{"compound": "Hf2Ni2Zn3", "space_group": "C2/m", "system": "(100) surface, 4.1 Å film", "method": "HSE06", "near-Fermi-level density of states (DOS, window half-width ≈ 0.2 eV) [states/eV per atom]": 0.487}
{"compound": "hexagonal YH2Cl", "space_group": "P6/mmm, #191", "method": "TASK", "computed largest eigenvalue gap in the neighborhood of the Fermi level [eV]": 1.762, "computed energy gap between occupied and unoccupied states [eV]": 1.762}
{"compound": "tetragonal Ti3CN2", "space_group": "P4/nmm, #129", "system": "(1 0 0) face, 6.0 Å thin film", "method": "HSE06", "computed band gap [eV]": 0.00}
{"compound": "tetragonal Pd2AgGa", "space_group": "P4/mmm, #123", "system": "(1 1 0) face, 6.2 Å thin film", "method": "mBEEF", "work function Φ [eV]": 4.59}
{"compound": "hexagonal ordered VCl1.5Br1.5", "space_group": "P-62m, #189", "system": "Cd_{V} defect, 1 of 6 replaced", "method": "r²SCAN+D3(BJ)", "near-Fermi-level density of states (DOS, window half-width ≈ 0.4 eV) [states/eV per atom]": 0.456, "spin polarization near the Fermi level [%]": 99.93, "total spin moment per cell [μ_B]": 8.999, "max. atomic spin moment m_s [μ_B]": 1.954}
{"compound": "monoclinic Ca2AlBiO6", "space_group": "P21/c, #14", "system": "Sn_{Bi} defect, 1 of 4 replaced", "method": "r²SCAN0", "computed energy gap between occupied and unoccupied states [eV]": 1.012, "total spin moment per cell [μ_B]": 1, "max. atomic spin moment m_s [μ_B]": 0.251}
{"compound": "cubic DyAg2In", "space_group": "Fm-3m, #225", "system": "(1 1 0) face, 4.9 Å thin film", "method": "TASK", "spin polarization near the Fermi level [%]": -58.19, "max. atomic spin moment m_s [μ_B]": 4.544}
{"compound": "rhombohedral RuCo3Ni3", "space_group": "R3m, #160", "system": "(11-20) face, 6.3 Å thin film", "method": "PBEsol", "total magnetic moment per atom [Bohr magnetons per atom]": 1.02}
{"compound": "cubic V3Zn2N", "space_group": "P4132, #213", "system": "Zn_{V}^0 defect, supercell of 24 atoms", "method": "HSE06", "computed energy gap between occupied and unoccupied states [eV]": 0.000}
{"compound": "anti-NiAs-type RhB", "system": "(10-10) face, 5.8 Å thin film", "method": "LDA", "work function Φ [eV]": 4.77}
{"compound": "Ga8P5As3", "space_group": "R3m", "system": "neutral As-on-Ga antisite (site 2 of 8), 48-atom cell, from the pure elements", "method": "LDA", "remark": "doubtful: it includes the strain energy of another functional's geometry", "formation enthalpy [eV]": 2.24}
{"compound": "Mg3HfPd4", "space_group": "P4/mmm", "system": "(110) surface, 6.9 Å film", "method": "WC", "near-Fermi-level density of states (DOS, window half-width ≈ 0.2 eV) [states/eV per atom]": 0.489}
{"compound": "tetragonal LaRhPdGa2", "space_group": "P4/nmm, #129", "system": "(1 0 0) face, 6.5 Å thin film", "method": "HSE06", "work function Φ [eV]": 3.72}
{"compound": "monoclinic V11Fe", "space_group": "C2/m, #12", "system": "Vac_{V}^0 defect (site 2 of 5), supercell of 24 atoms", "method": "r2SCAN", "mean outward relaxation of the nearest neighbours around the defect [Å]": -0.039, "largest host-atom relaxation distance [Å]": 0.242}
{"compound": "Na", "space_group": "Im-3m", "system": "neutral Na vacancy, 32-atom cell", "method": "PBEsol", "remark": "doubtful", "near-Fermi-level density of states (DOS, window half-width ≈ 0.4 eV) [states/eV per atom]": 0.540}
{"compound": "CrCo2Ga", "space_group": "P4/mmm", "system": "neutral H interstitial, 32-atom cell", "method": "BEEF-vdW", "near-Fermi-level density of states (DOS, window half-width ≈ 0.4 eV) [states/eV per atom]": 0.861}